DFT results

Si$_{32}$P$_{4}$O$_{74}$ supercell representing PSG with Si/P = 8, reaction P-O + NH3 → P-NH2 + H-O of one molecule with one P-O bond, avg. over 3 typical bond sites by r²SCAN on r²SCAN+rVV10 geometries (remark: barely checked against measurements; the glass is a bond-switching model; probably about 0.2 eV too low, to judge by coupled cluster on molecules; at some sites a higher saddle may lie on the way; at some sites the H passes by way of another atom; at some sites it includes the molecule's move from another atom, where it may react more easily) => ΔE‡ relative to the molecule's lowest minimum beside the bond 1.96 eV